We ran r2SCAN on potassium on the tantalum site (KTa) in TaN (P-6m2) (remark: not checked against measurements; a structure wasn't relaxed in its final electronic state) and found that its solution energy of K relative to bulk K and bulk Ta is 7.05 eV.
When interstitial Rh in amorphous Sc2O3 (charge state 0, ground-state site in each structural model, averaged over models) is calculated with DD-PBE0 on r2SCAN geometries (remark: not checked against measurements; a learned potential made the glass; the glass settled further in some cells), the E_sol vs. isolated Rh atom is -2.08 eV.
We ran optB86b-vdW on r2SCAN geometries on gallium on the carbon site (GaC) in W2C (P-31m) (lowest-energy inequivalent site, rich limits bounded by the elemental phases or spontaneous vacancy formation, competing compounds not considered) (remark: not checked against measurements) and found that its solution energy of Ga under W-rich conditions, relative to bulk Ga is 4.57 eV and its solution energy of Ga under C-rich conditions, relative to bulk Ga is 4.73 eV.
When hafnium on the cobalt site (HfCo) in CoSi2 (Fm-3m) (element-rich limits at μi = μi(pure element) or where a vacancy formation energy reaches zero, other compounds neglected) is calculated with RPBE on r2SCAN geometries (remark: not checked against measurements), the solution energy of Hf under Co-rich conditions, relative to bulk Hf is 2.88 eV and the solution energy of Hf under Si-rich conditions, relative to bulk Hf is 1.64 eV.
When Cd on Al's site in NbAl3 (I4/mmm) (the lowest of the inequivalent sites, rich limits set by the pure elements or spontaneous vacancies, ignoring other compounds) is calculated with RPBE on r2SCAN geometries (remark: not checked against measurements), the solution energy of Cd under Nb-rich conditions, relative to bulk Cd is 0.67 eV and the solution energy of Cd under Al-rich conditions, relative to bulk Cd is 1.23 eV.
We ran RPBE on r2SCAN geometries on La on Al's site in V2AlC (P63/mmc) (remark: not checked against measurements; may not be converged with the cell's size) and found that its solution energy of La relative to bulk La and bulk Al is 3.40 eV.
We ran PBEsol on r2SCAN geometries on antimony on the ruthenium site (SbRu) in RuSi (Pm-3m) (remark: not checked against measurements; may not be converged with the cell's size) and found that its solution energy of Sb relative to bulk Sb and bulk Ru is 6.48 eV.
When interstitial Be in Ta (Im-3m) is calculated with optB86b-vdW on r2SCAN geometries (remark: not checked against measurements), the Be defect formation energy (reference: elemental bulk Be) is 2.61 eV.